## clean Rh(111), surface Rh atom (bonded to 9 Rh, and to Ga of the adsorbate; level with the adsorbate-free surface's top heavy atom) beside intact adsorbed GaCl3, adsorbate coverage of 1.01 per nm²
RPBE ΔSCF on r2SCAN+rVV10 geometries results
remark: its lab check passed, but had no case like this; at best metastable, as a reacted form is lower
Rh 3d5/2 binding energy (referenced to the Fermi level, calibrated to one measured line): 306.96 eV
Rh 3d5/2 CLS relative to the substrate component: -0.26 eV